{"compound": "tungsten (W)", "space_group": "Im3̄m", "system": "bound vacancy–argon pair, Ar next to 14 W", "method": "r2SCAN", "energy quantum of the softest of the three localised argon vibrations with the host held fixed [meV]": 18, "second-lowest of the three local vibrational mode energies of Ar (host atoms fixed) [meV]": 18, "highest vibrational mode energy ħω of Ar (host atoms fixed) [meV]": 18}